DFT results

Co2Ge [Pnma], Cu as a dilute alloying solute; r²SCAN (remark: it replaces Co); heat of solution at saturation 0.18 eV; change of volume 1.8 Å³ per solute atom
LaAuO [P4/nmm], interstitial H; r²SCAN with HSE06 band edges (remark: The perfect crystal gains by a distortion that a defect or a carrier set off in another calculation, so it is probably unstable at 0 K, and these numbers are for the undistorted form); transition level above valence band (+1/0) 0.37 eV; transition level below conduction band (+1/0) 0.01 eV
HfZrO4 [Pc], La incorporated on the Zr sublattice next to Y incorporated on the Zr sublattice, an ordered alloy; r²SCAN; transition level above valence band (0/-2) 0.25 eV
alpha-quartz SiO2 [P3221], N on O's site; r²SCAN with HSE06 band edges; emission width at 300 K (electron capture at charge 0) 0.85 eV
V3S(001) slab [P42/nbc], top layer VS, then 2 V; r²SCAN; work function 3.8 eV
BaCu2Si(10-11) slab [R-3m], top layer Cu, then Ba and, on the other side, top layer Si, then Cu; r²SCAN; mean surface energy 1.09 J/m²; mean tensile surface stress averaged over directions 0.0 N/m
CaMg2Sb2(10-12) slab [P-3m1], top layer half a layer of Ca, then Mg; r²SCAN+rVV10; outer atoms move out from slab middle (Ca) -0.27 Å
GaP, Ge migration by the vacancy mechanism, zinc-blende, on Ga's site, paired with a vacancy of Ga, charge -2; CCSD(T) embedded in RPA+ (remark: this method missed its lab check); migration barrier (in all three dimensions) 2.43 eV
wurtzite AlN, Si incorporated on the Al sublattice next to Zr incorporated on the Al sublattice; HSE; transition level above valence band (+2/+1) 3.90 eV; transition level below conduction band (+2/+1) 1.70 eV; transition level above valence band (+1/0) 4.72 eV; transition level below conduction band (+1/0) 0.88 eV
KTP-type KGeO(PO4), O vacancy defect, site 4a at 0.23 0.55 0.69; DD-RSH-CAM; transition level above valence band (+2/+1) 4.94 eV; transition level below conduction band (+2/+1) 3.32 eV; transition level above valence band (+1/0) 5.01 eV; transition level below conduction band (+1/0) 3.25 eV; transition level above valence band (0/-1) 5.99 eV; transition level below conduction band (0/-1) 2.27 eV
alpha-Al2O3 [R-3c], Ga on Al's site next to Mg on Al's site; r²SCAN; binding energy (positive if they attract) (Ga_Al(0) + Mg_Al(0) → Ga_Al–Mg_Al(0)) 0.01 eV; binding energy (positive if they attract) (Ga_Al(0) + Mg_Al(-1) → Ga_Al–Mg_Al(-1)) 0.01 eV
β-Si3N4 [P63/m], interstitial Ag; HSE; emission width at 300 K (hole capture at charge 0) 0.63 eV